compound  system  theory  remark  specific resistance [fΩ m²]  mean electron reflection probability [%]  Landauer conductance per area [×10¹⁵ S/m²]
junction with 6.8 O atoms per nm² sandwiched between (001)-oriented C54 TiSi₂ electrodes  stacking order from bottom to top, parallel close-packed directions, axes chosen so that a < b < c  PBEsol + Landauer transport  the same calculation in r2SCAN missed its lab check on sharp joins of pure metals; an idealized interface; a lower structure may exist  3.61  66.0  0.1829
Σ51 (551)[1-10] symmetric tilt grain boundary in rock-salt TiC  -  PBEsol + Landauer transport  the same calculation in r2SCAN missed its lab check on pure metals' clean boundaries  8.52  73.2  0.08594